DFT results

When a Zn atom (bonded to 4 O; to 5 O without the defect; 2.67 Å from the defect) at an O vacancy (charge 0; the missing O was bonded to 1 In, 1 Ga and 2 Zn; nearest metals In at 1.5 Å, Ga at 1.8 Å, Zn at 2.2 Å, Zn at 2.7 Å and Ga at 3.5 Å) in InGaZnO4 quenched into the amorphous state at 3 K ps⁻¹ is calculated with r2SCAN meta-GGA (remark: such values missed their lab check; a learned potential made the glass; includes a lasting rearrangement of the glass), the C_Q(⁶⁷Zn) is 32.1 MHz and the EFG tensor asymmetry is 0.58.